amorphous multicomponent oxide with In, Ga and Zn cations in a mole ratio of 2:1:1, O atom (neighbours Zn at 1.83 Å (which has 3 O), Zn at 1.95 Å (5 O), Zn at 1.97 Å (4 O); 2.78 Å from the defect) at interstitial H (charge -1; as H on metal; nearest metals In at 1.8 Å, In at 2.7 Å, Zn at 2.8 Å, Zn at 2.9 Å and Zn at 3.5 Å) by r²SCAN (remark: such values missed their lab check; a learned potential made the glass; usually not the lowest form at this charge) → electric quadrupole coupling constant C_Q of the O-17 nucleus -4.01 MHz, quadrupole asymmetry parameter η 0.73
C migration toward the Al-terminated (110) face of Al₃Ta from below, C_sub → C_ads at 1.4 atoms nm⁻², minimum-energy sites, subsurface site taken within the first 2.15 Å by r2SCAN+rVV10 on rescaled rev-vdW-DF2 geometries (remark: not checked against measurements) → effective barrier for the overall process, ZPE not included 1.88 eV
amorphous In-Ga-Zn oxide (In:Ga:Zn = 3:1:1), In atom (bonded to 5 O and 1 H; to 6 O without the defect; 1.98 Å from the defect) at an O vacancy holding one H (charge +1; as H on metal; the missing O was bonded to 3 In; nearest metals In at 2.0 Å, In at 2.1 Å, In at 2.3 Å, Zn at 2.8 Å and Ga at 3.3 Å) by LAK on r2SCAN geometries (remark: such values missed their lab check, which had only other elements; a learned potential made the glass; includes a lasting rearrangement of the glass) → nuclear quadrupole interaction constant C_Q(¹¹⁵In) -185 MHz
hexagonal La2O3 (P-3m1), F on O's site next to a vacancy of La, charge -3, spin 1/2, on the O site with 4 La at a mean 2.39 Å, about Cs symmetry, nucleus: La with 7 O at 2.35 to 2.80 Å, 3.76 Å from the atom with the most spin, mean of 2 alike by DD-PBE0 on HSE06 geometries (remark: hardly checked against measurements for such a metal; the orbital term is left out, and may be large; the isotropic part lacks core polarization) → ¹³⁹La isotropic hyperfine coupling constant -10.9 MHz, anisotropic ¹³⁹La hyperfine coupling constant b (A∥ = a + 2b) 3.60 MHz
GaN(0001) with 75% of a monolayer of Cl, counted per top Ga atom, one impact of a neutral 25 eV Xe atom, θ_i = 0°, b = 1.42 Å from Cl at +1.8 Å and 0.16 Å from Ga at −0.1 Å relative to the top, T_slab = 0 K by r2SCAN molecular dynamics (remark: one trajectory, not a mean) → maximum depth d_max of Xe below the topmost host atom (negative above it) -1.10 Å, minimum over time of the distance from the projectile to the nearest Cl atom 2.30 Å, minimum over time of the distance from the projectile to the nearest Ga atom 2.05 Å, minimum over time of the distance from the projectile to the nearest N atom 2.54 Å, maximum N recoil energy in the slab 0.55 eV, maximum Ga recoil energy in the slab 4.91 eV
adsorbed CHC on Al/Cu-terminated θ-CuAl₂(101), supercell area of 1.41 nm² by RPBE//rev-vdW-DF2 (remark: not checked against measurements) → mean energy of formation per adsorbate from CH₄(g) and H₂(g) at 0.7 per nm² 4.15 eV, mean energy of formation per adsorbate from CH₄(g) and H₂(g) at 2.8 per nm² 3.92 eV, mean energy of formation per adsorbate from CH₄(g) and H₂(g) at 4.3 per nm² 3.88 eV
lanthanum-substituted tetragonal HfO₂ (P42/nmc) with a cation doping level of 6.25%, a compensating vacancy concentration of 1.56% of O sites and sequential dopant filling of adjacent cation layers parallel to (010) of the ferroelectric phase, σ = 0, Hf₃₀La₂O₆₃ supercell by PBEsol (remark: not checked against measurements; the tetragonal cell is distorted, and is tetragonal only on average) → smallest pseudocubic lattice constant 5.106 Å, pseudocubic lattice parameter b_pc, with a_pc ≤ b_pc ≤ c_pc 5.123 Å, length of the longest pseudocubic cell edge 5.143 Å
α-cristobalite SiO₂(101) surface with a single-silanol density of 4.9 nm⁻², reaction O-VOCl2* + H → O-VOCl* + HCl (ligand's removal by a hydrogen atom; following O-H* + VOCl3 → O-VOCl2* + HCl; the grafted V is bonded to one O of the surface), 1.63 nm² supercell by ωB97M-V//r2SCAN+rVV10 with a CCSD(T) cluster correction (remark: not checked against measurements) → activation barrier from the adsorbed state 0.12 eV, reverse barrier from the adsorbed products 2.42 eV, overall barrier height, largest energy difference between any state and a later, higher one, counting desorption 0.37 eV
the reaction P(CH3)2* → PCH3* + CH3* on Al/Cu-terminated η2-CuAl(001) (axes b < c < a) by r2SCAN+rVV10//rev-vdW-DF2 (remark: the same calculation in rev-vdW-DF2 missed its lab check) → forward activation barrier from the adsorbed reactant 1.88 eV
hydroxylated bixbyite In2O3(111), with 3.4 bridging OH per nm², reaction O-InMe2* + O3 → O-InMe(CH2-OOOH)* (oxidant's insertion; following O-H* + InMe3 → O-InMe2* + CH4; the grafted In is bonded to one O and one OH of the surface), 1.78 nm² cell by HSE06-D3(BJ)//r2SCAN+rVV10 (remark: not checked against measurements) → reactant adsorption energy (negative if bound) -0.65 eV, reaction energy from separated reactants to product -2.39 eV, reaction energy for the lowest-energy site found, from separated reactants to product -2.43 eV
the reaction Al(C2H5)3* → Al(C2H5)2* + C2H5* on Al/Co-terminated CoAl(110) precovered with 4.4 C2H5 per nm², 0.91 nm² cell by rev-vdW-DF2 (remark: the layer rearranges into a higher form than its reference, and a lower one may exist; getting through the layer probably has a higher barrier) → d_TS(Al-C), breaking bond 2.16 Å, magnitude of the imaginary frequency at the transition state in the rigid-slab approximation 89 1/cm, transition-state net Bader charge of the adsorbate 0.04 e, change in forward activation energy on including zero-point energy 0.01 eV
fluorinated monoclinic HfO2(001), with 7.6 bridging F per nm², surface Hf atom (bonded to 4 O and 2 F, and to O of the adsorbate; 1.1 Å below the adsorbate-free surface's top heavy atom) beside adsorbed atomic O, coverage 0.95 per nm² by r2SCAN ΔSCF on r2SCAN+rVV10 geometries (remark: its lab check passed, but had no case like this; one of several forms of this termination; the surface is metastable, as it has a lower form; its calibration, in a metal, may not carry over; less sure for a transition metal in a compound) → binding energy E_b of the hafnium 4f7/2 level with respect to the vacuum level of the surface without adsorbates (calibrated to one measured line) 23.06 eV
the aqueous cleavage of the Zr-O bond of Zr(OH)3-OZr(OH)3 (a cluster model of ZrO2) by HF2⁻, 1 further explicit water, etchant at 1 mol/L, a path on which the metal first binds the new group by ωB97M-V/SMD//B3LYP-D4 (remark: this method missed its lab check; includes the metal's uptake of water; the metal may hold too few waters; with so few waters the separated reactants lie too high, so the etchant seems too reactive; forms with a further bridge, which can be much lower, were left out) → electronic energy of the third intermediate relative to the separated reactants, with the bond whole and a new group other than water on the metal -195.4 kJ/mol, electronic energy of the fourth transition state (Zr–O bond breaking) with respect to the isolated reactants -148.5 kJ/mol, electronic energy change from the isolated reactants to the product complex -150.5 kJ/mol
the gas-phase oxidative addition Rh(C2H4)Cp + GeH4 → RhH(C2H4)(GeH3)Cp by ωB97X-D3(BJ) → internuclear distance R(Ge-H) of the ruptured bond in the reaction product 2.28 Å, product Mayer bond order for the broken germanium–hydrogen bond 0.14, new Rh–Ge bond length in the product 2.38 Å, Rh-Ge Mayer BO (bond formed, product) 0.84, new Rh–H bond length in the product 1.55 Å, Rh-H Mayer BO (bond formed, product) 0.77
sapphire (alumina), Si_Al-Zn_Al associate, charge +1, spin 1/2, about C1 symmetry, nucleus: Al with 6 O at 1.85 to 1.97 Å, 1.86 Å from the atom with the most spin by HSE06 (remark: the isotropic part lacks core polarization) → smallest-magnitude principal component of A(²⁷Al) -10.6 MHz, intermediate-magnitude principal component of A(²⁷Al) -10.7 MHz, aluminum-27 A-tensor principal value with the largest magnitude -11.9 MHz
surface reaction NH₃(ads) + I(ads) → NH₂(ads) + HI(ads) on Mo(321) bearing 6.3 preadsorbed I per nm², supercell area of 1.11 nm² by optB88-vdW//rev-vdW-DF2 (remark: the same calculation in rev-vdW-DF2 missed its lab check on clean surfaces' barriers) → E_TS − E_IS, with the reactants adsorbed separately as the initial state 2.05 eV, difference in gas-referenced transition-state energy between the covered and clean surfaces (covered − clean) 1.62 eV
HfZrO4 (Pc), Sc on Hf's site next to interstitial H, polar orthorhombic phase, Hf and Zr in alternate (001) planes, charge -1, spin 1/2, about C1 symmetry, nucleus: Zr with 7 O at 2.06 to 2.30 Å, with the most spin by PBEsol on HSE06 geometries (remark: not checked against measurements; this charge is never the stable one) → quadrupole interaction constant eQV_zz/h for zirconium-91 25.6 MHz
amorphous gallium zinc oxide with an atomic Ga:Zn ratio of 1:2, O atom (bonded to 2 Ga and 1 Zn; to 2 Ga and 2 Zn without the defect; 3.10 Å from the defect) at interstitial H (charge -1; as a hydroxyl; nearest metals Ga at 2.5 Å, Zn at 2.6 Å, Zn at 2.7 Å, Zn at 2.8 Å and Ga at 2.8 Å) by r²SCAN (remark: not checked against measurements; a learned potential made the glass; metals trap two of the electrons, and in HSE06 such forms are almost never as stable as charge +1; without the cell's charged background, about 0.2 eV higher per unit of positive charge; with the core hole its sign may differ) → initial-state contribution to the O 1s binding energy shift from the average over O atoms in the defect-free film 0.41 eV, initial-state ΔBE(O 1s) vs. the same atom without the defect -0.01 eV
near-interface V_O–H complex for a-Al₂O₃ on ZnO(112̄0), a-Al₂O₃ side of interface 1, d = 0.5 Å by r²SCAN (remark: one site in one model; a lower structure may be missing; the passivant doesn't stay bonded at the defect; its depth differs with its charge; not checked against measurements) → H BE w.r.t. isolated atom (Fermi level at ZnO VB maximum, positive = bound) 3.89 eV, E_bind(H) (isolated-atom reference, exothermic positive, E_F at midgap of ZnO) 3.27 eV, E_bind(H) (isolated-atom reference, exothermic positive, E_F = E_CBM of ZnO) 2.65 eV
phosphosilicate glass (P/Si molar ratio 0.125, simulated as Si₃₂P₄O₇₄), reaction Si-O + H2S → Si-SH + H-O of one molecule with one Si-O bond, for one 1.63 Å Si–O bond chosen for its low-energy transition state, attacked Si coordinated by 4 O, leaving O by 2 Si, Si–O–Si angle 127° by PBE0-D3(BJ) on r2SCAN+rVV10 geometries (remark: the same calculation in r2SCAN+rVV10 missed its lab check on reaction energies; the glass is a bond-switching model) → ΔE_rxn (vs. free molecule + empty glass, negative = favourable) 0.43 eV
diffusion of the pair of substitutional Si and a vacancy on Ta sites along the (11-22) twin boundary in WC-type TaN by r²SCAN (remark: not checked against measurements) → ΔE_m ([11̄00]) 3.16 eV, ΔE_m ([112̄3̄]) 2.56 eV
the aqueous cleavage of the Ti-O bond of TiF3-OSi(OH)3 (a cluster model of a silicate of Ti) by HCl, 3 further explicit waters, etchant at 1 mol/L, its parts already together, a path on which the metal first binds the new group by ωB97M-V/SMD//B3LYP-D4 (remark: this method missed its lab check; includes the metal's uptake of water; the metal may hold too few waters; forms with a further bridge, which can be much lower, were left out) → Gibbs energy change ΔG for forming the prereaction complex from the separated reactants at 25 °C -37.4 kJ/mol, ΔG_TS1 relative to the sum of the isolated reactants (Ti–Cl bond making, T = 25 °C) 1.1 kJ/mol, Gibbs energy change at 25 °C from the separated reactants to the first intermediate (bond uncleaved, metal bearing a new group other than water) -32.5 kJ/mol, Gibbs free energy of the second transition state (H transfer) relative to the separated reactants at 25 °C -25.5 kJ/mol, Gibbs energy of the 2nd intermediate with respect to the infinitely separated reactants at 25 °C (bond retained, new group other than water coordinated to the metal) -32.3 kJ/mol, Gibbs free energy change from the separated reactants to the product complex at 25 °C -32.4 kJ/mol
(111) face of bare rhodium, ordered monolayer of the thiol C11H24S (R-SH → RS* + ½ H2, R = undecyl), 4.6 molecules/nm², 2 per cell by rev-vdW-DF2 → number of gauche defects in the tails 0 per cell, average number of bonds anchoring the adsorbate to the surface 2.5 per molecule, mean d(S_mol–Rh_surf) 2.40 Å
LaF3(0001), ligand transfer F* + Al(CH3)3 → CH3* + AlF(CH3)2, which hands CH3 to a top La atom (originally bonded to 9 F; already with 1 CH3 in place of as many F), 1.33 nm² cell by transition-state theory on rev-vdW-DF2//r2SCAN+rVV10 (remark: r2SCAN+rVV10 missed its lab check on barriers; a higher saddle may lie on the way; a lower path may exist; the products lie above the transition state) → log10 of the reaction rate per free site (s⁻¹) from the gas at 1 Torr and 150 °C -6.6, log10 of the reaction rate per free site (s⁻¹) from the gas at 1 Torr and 250 °C -5.5, log10 of the reaction rate per free site (s⁻¹) from the gas at 1 Torr and 350 °C -4.8, log10 of the unimolecular rate constant in s⁻¹ at 150 °C, adsorbed state to transition state -5.9, log10 of the unimolecular rate constant in s⁻¹ at 250 °C, adsorbed state to transition state -2.3, log10 of the unimolecular rate constant in s⁻¹ at 350 °C, adsorbed state to transition state 0.2